Calculated properties

At the HSE06 level, the C-Cl pair (C$_{S}$–Cl$_{S}$) in molybdenite (molybdenum(IV) sulfide) (space group P6$_3$/mmc) (2H polytype, at the measured lattice, charge 0, C3v symmetry) shows a mean distance from C to 3 Mo neighbours (for the defect's C) of 2.015 Å.